Calculated properties

Within HSE06, the (010) facet of orthorhombic AgTlS (space group Pnma, no. 62) (6.5 Å film) is found to have an electron affinity of 3.68 eV.

The (100) facet of tetragonal YFeSi (space group P4/nmm, no. 129) (12.0 Å film) was studied in PBEsol, where its WF equals 3.59 eV.

tetragonal YAgPd₄Bi₂ (space group P4/mmm, no. 123) was studied in PET-MAD-S 1.6 (machine-learned potential), where its cell volume per atom equals 19.6 Å³ per atom.

Within HISS, the (0001) surface of Co3Ga2Al2 (space group R-3m) (19.2 Å film) is found to have a calculated band-gap energy of 0.00 eV.

Within PBEsol, cobalt-site nickel in cubic Mn₇Co (space group Fm3̄m, no. 225) (1 in 4) (remark: doubtful) is found to have a total spin magnetic moment of the cell of 1.578 μ_B and a largest atomic spin magnetic moment of 0.719 μ_B.

Within r2SCAN, Pt2NiSi4 (space group R-3m) is found to have a calculated band-gap energy of 0.00 eV.

A sheet of rhombohedral zirconium disulfide (ZrS₂) (space group R3̄m, no. 166) (1 layer) was studied in rVV10, where its effective mass of electrons equals 0.52 m_e.

monoclinic Ag₂CdSiSeTe₃ (space group Cm, no. 8) was studied in r2SCAN, where its calculated largest energy gap near the Fermi level equals 0.642 eV and its calculated occupied-unoccupied gap equals 0.642 eV.

The (010) facet of double perovskite Ca₂ScOsO₆ (11.2 Å film) was studied in HISS (remark: not the ground state), where its largest atomic spin magnetic moment equals 1.732 μ_B.

tetragonal TaSe₄ (space group P4/mcc, no. 124) was studied in PBEsol, where its formation enthalpy equals -0.55 eV atom⁻¹.

Within r2SCAN+D3(BJ), TaNb3S8 (space group Imm2) is found to have a cell volume per atom of 19.1 Å³ per atom.

tetragonal Mg₃HfNi₄ (space group P4/mmm, no. 123) was studied in HSE06, where its N(E) within ~0.2 eV of EF equals 0.525 states/eV per atom.

Thallium-site zinc in cubic NaTl₂AlF₆ (space group Fm3̄m, no. 225) (1 in 8) was studied in PBEsol, where its total spin magnetic moment of the cell equals 1 μ_B and its largest atomic spin magnetic moment equals 0.313 μ_B.

The (100) facet of monoclinic K₂CdSnS₄ (space group C2, no. 5) (7.1 Å film) was studied in r2SCAN+D3(BJ), where its surface energy equals 0.36 J m-2.

Within HSE06, tetragonal Mg₂Rh₅CoB₂ (space group P4/mbm, no. 127) is found to have a N(E) within ~0.4 eV of EF of 0.253 states/eV per atom and a largest atomic spin magnetic moment of 2.475 μ_B.

Within r2SCAN, oxygen-site sulfur in rutile tungsten dioxide (space group P4₂/mnm, no. 136) (12.5% S) is found to have an avg. dopant–NN distance (3 neighbors) of 2.291 Å and a change in average atomic volume of 8.518 %.

La2Pt4Zn3Al (space group P-4m2) was studied in PBEsol, where its N(E) within ~0.4 eV of EF equals 0.548 states/eV per atom.

Within vdW-DF-C09, niobium-site titanium in cubic LiNbCoAl (space group F4̄3m, no. 216) (1 in 16) is found to have a calculated largest energy gap near the Fermi level of 0.462 eV and a calculated occupied-unoccupied gap of 0.000 eV.

Within HSE06, tetragonal Pt₅InGe (space group P4/mmm, no. 123) is found to have a N(E) within ~0.4 eV of EF of 0.324 states/eV per atom.

Within r2SCAN+rVV10, the (112̄0) facet of hexagonal La₂RhAs₂ (space group P6₃/mmc, no. 194) (8.5 Å film) is found to have a surface energy of 1.34 J m-2.

The (100) facet of tetragonal LaAu₂Ag₂ (space group I4/mmm, no. 139) (8.0 Å film) was studied in r2SCAN, where its mean NN distance equals 2.845 Å, its slab thickness between the outermost nuclei equals 6.232 Å and its smallest interatomic separation equals 2.783 Å.

Within r2SCAN, a neutral platinum antisite on the aluminum site (next to 6 Al, 2 Cu and 6 Ni) in tetragonal PtNi₄CuAl₆ (space group P4mm, no. 99) (24-atom cell, from the pure elements) is found to have an E_form of 0.37 eV.

SrPd6Si4 (space group P-6m2) was studied in BEEF-vdW, where its N(E) within ~0.4 eV of EF equals 0.388 states/eV per atom.

monoclinic Zr₃Ti₂Al₃ (space group C2, no. 5) was studied in PBEsol, where its N(E) within ~0.4 eV of EF equals 1.018 states/eV per atom and its ΔE_mix vs. Fmmm Ti₅Al₃ and Fmmm Zr₅Al₃ equals 1.225 meV/atom.

The (110) facet of cubic Ba₂As (space group Fm3̄m, no. 225) (16.4 Å film) was studied in MACE-MPA-0 (machine-learned potential), where its surface energy equals 0.31 J m-2.

A neutral oxygen interstitial in trigonal MgCdSTe (space group P3m1, no. 156) (36-atom cell, from the pure elements) was studied in r2SCAN, where its E_form equals -0.91 eV.

A (110) film of lithium chloride (LiCl) (about 12 Å thick, with Cu for the outermost Li) was studied in PBEsol, where its electron affinity equals 3.98 eV.

Within PBEsol, a (110) film of CdSiSb₂ (about 9 Å thick (on the ordered crystal's own axes), with Bi for the outermost Sb) is found to have an ionization potential (IP) of 4.41 eV.

Tellurium-site molybdenum in trigonal InSiTe₃ (space group P3̄1m, no. 162) (1 in 18) was studied in rVV10, where its substitution energy E_sub equals 3.08 eV.

Antimony-site cadmium in tetragonal Sc₄BiSb₂ (space group I4̄2d, no. 122) (1 in 8) was studied in r2SCAN, where its length of lattice vector a equals 8.775 Å, its c-axis length equals 8.707 Å, its avg. dopant–NN distance (8 neighbors) equals 3.026 Å and its change in average atomic volume equals 0.055 %.

A neutral Ga vacancy (8-fold site) in AgGa6 (space group P4/mmm) (28-atom cell, Ga-rich) was studied in LDA (remark: doubtful: it includes the strain energy of another functional's geometry), where its E_form equals 0.52 eV.

Li8Be4Sn3Ge (space group P-43m) was studied in MACE-MPA-0 (machine-learned potential), where its formation enthalpy equals -0.16 eV atom⁻¹.